PET-OMat-S (machine-learned potential) predicts that Y<sub>3</sub>Co<sub>2</sub>Sn<sub>4</sub> in P-6 has a formation energy of -0.5 eV per atom.